When a neutral Al monovacancy ($\mathrm{V_{Al}}$) (site 3 of 4) in IrAl in P3m1 (under -3% of biaxial strain in the (0001) plane, 32-atom cell, Al-rich) is calculated with DFT (PBE), the formation energy is 1.32 eV.